Calculated properties

formula, symmetry, system, theory, remark, result
fluorinated wurtzite ZnO(10-10) (F coverage 11.9 nm⁻²), -, "surface O atom (bonded to O and 2 Zn; 2.2 Å below the adsorbate-free surface's top heavy atom; one of 2 alike) beside reacted F2 (split into 2 × F (on Zn)), surface concentration Γ = 0.75 nm⁻²", r2SCAN ΔSCF on r2SCAN+rVV10 geometries, "its lab check passed, but had no case like this; the surface is metastable, as it has a lower form; other products may be lower; less sure, as electrons probably drifted into a level that the hole pulls down", "core-level O 1s binding energy (from the vacuum level of the adsorbate-free surface, calibrated to one measured line) 538.63 eV; core-level O 1s binding-energy shift (relative to the substrate's own line) 1.46 eV; final-state (screening) part of the O 1s shift (relative to the substrate's own line) 0.60 eV"
bare Ru(0001), -, "band of the C-H stretch of CH3 bonded to Al and Ru (one mode per cell) at the reacting site after the step AlMe3 → AlMe2* + Me*, 1.0 nm² cell", r2SCAN+rVV10, the product may have lower forms, mean length of the stretching bonds 1.100 Å; Cartesian force constant between the bond's two atoms (along the bond) 28.5 eV/Å²
CH3CH2CHCH2/Ir(100), -, -, rev-vdW-DF2, this method missed its lab check, adsorption energy (negative if bound) -1.78 eV; formation energy (against CH4(g) and H2(g)) 1.69 eV
amorphous In-Ga-Zn oxide (In:Ga:Zn = 2:1:3), -, "O atom (neighbours Ga at 1.84 Å (which has 4 O), Ga at 1.86 Å (5 O), Zn at 1.92 Å (3 O); 2.78 Å from the defect) at interstitial H (charge -1; as H on metal; nearest metals Zn at 1.6 Å, Zn at 1.7 Å, Ga at 2.5 Å, Zn at 2.5 Å and Ga at 3.0 Å)", r²SCAN, "not checked against measurements; a learned potential made the glass; usually not the lowest form at this charge; without the cell's charged background, about 0.2 eV higher per unit of positive charge; with the core hole its sign may differ", initial-state O 1s binding-energy shift (relative to its element's mean in the defect-free film) -0.15 eV; initial-state O 1s binding-energy shift (relative to the same atom without the defect) -0.44 eV
one Cd adatom on unsupported graphene with a divacancy whose 4 edge carbons are replaced in alternation by N and O, -, -, r2SCAN+rVV10, not checked against measurements, barrier to pass through the sheet from where it lands 1.31 eV
monoclinic HfO2, P21/c, "C–Sc complex (CO–ScHf), charge-state-specific ground-state geometry", HSE06, the spin is unsure; the supercell may bias an open shell's anisotropy; not checked against measurements, "lowest principal value of the elastic dipole (positive if it expands the crystal) (charge +1, Fermi level at the valence band top) -3.3 eV; middle principal value of the elastic dipole (positive if it expands the crystal) (charge +1, Fermi level at the valence band top) -0.4 eV; highest principal value of the elastic dipole (positive if it expands the crystal) (charge +1, Fermi level at the valence band top) 3.2 eV"
β-Si3N4, P63/m, "Al on Si's site next to Si on N's site, charge +1, spin 1/2, on the N site with 3 Si at a mean 1.73 Å, about C1 symmetry, nucleus: Si with 4 N at 1.71 to 1.76 Å, 4.13 Å from the atom with the most spin", HSE06, this charge is never the stable one; the isotropic part lacks core polarization, principal ²⁹Si hyperfine value (smallest in size) -12.3 MHz; principal ²⁹Si hyperfine value (middle in size) -12.4 MHz; principal ²⁹Si hyperfine value (largest in size) -17.3 MHz
amorphous InGaZnO4 with 6.9 OH per nm², -, "Ti atom (in C6H15O3Ti; bonded to 3 O, and to 2 O of the surface) of the adsorbed product of the step O-Ti(OiPr)3* + H2O → O-Ti(OH)(OiPr)2* + iPrOH (earlier: Ti(OiPr)4 binds at O-H and loses OiPr as iPrOH), coverage 0.86 per nm²", HSE06 ΔSCF on r2SCAN+rVV10 geometries, "its lab check passed, but had no case like this; one small patch, and a learned potential made the glass; the surface is metastable, as it has a lower form; its calibration, in a metal, may not carry over; the product may have lower forms; less sure for a transition metal in a compound", "core-level Ti 2p3/2 binding energy (from the vacuum level of the adsorbate-free surface, calibrated to one measured line) 462.47 eV"
single Cl-for-O substitution in an amorphous oxide with cation composition In:Ga:Zn = 2:2:1, -, "charge +1, as a chloride ion, with Cl bonded to Zn at 2.48 Å, In at 2.97 Å, In at 2.99 Å", r²SCAN, a learned potential made the glass, "highest harmonic wavenumber of the defect's atoms, with the host held 195 cm-1; Bader charge of that Cl -0.70 e"
gas-phase reaction between Sn(CH3)4 and CH3 yielding Sn(CH2)(CH3)3 and CH4 by abstraction, -, -, r2SCAN-D4//ωB97X-D3(BJ), -, reaction enthalpy at 298 K -9.9 kJ/mol
amorphous InZnO_x (In/Zn = 1/2), -, "Zn atom (bonded to 4 O; 3.03 Å from the defect) at an O vacancy holding two H (charge 0; as two H on metals; the missing O was bonded to 2 In and 2 Zn; nearest metals In at 2.1 Å, Zn at 2.2 Å, Zn at 2.4 Å, In at 2.8 Å and Zn at 3.0 Å)", r²SCAN, such values missed their lab check; a learned potential made the glass; includes a lasting rearrangement of the glass, quadrupole coupling C_Q of ⁶⁷Zn 31.6 MHz; field-gradient asymmetry η 0.72
C, Fd-3m, "Be on C's site next to N on C's site, in its lowest form at each charge", HSE06, -, "change in formation energy at a hydrostatic volume change of -1.5% (charge -1, Fermi level at the valence band top) 130 meV; change in formation energy at a hydrostatic volume change of +1.5% (charge -1, Fermi level at the valence band top) -131 meV; change in formation energy at -2% biaxial strain in the (001) plane in the most favourable orientation (charge -1, Fermi level at the valence band top) 145 meV; change in formation energy at +2% biaxial strain in the (001) plane in the most favourable orientation (charge -1, Fermi level at the valence band top) -575 meV; change in formation energy at -1% strain under uniaxial stress along [110] in the most favourable orientation (charge -1, Fermi level at the valence band top) 17 meV; change in formation energy at +1% strain under uniaxial stress along [110] in the most favourable orientation (charge -1, Fermi level at the valence band top) -145 meV"